First-principles data

InMgIBrCl in Pmmm by WC (remark: doubtful: the cell and its end members may not have kept one structure) -> energy of mixing ΔE_mix (reference states: MgInBr₂Cl and MgInI₂Cl, both in space group P4/mmm) 2.538 meV per atom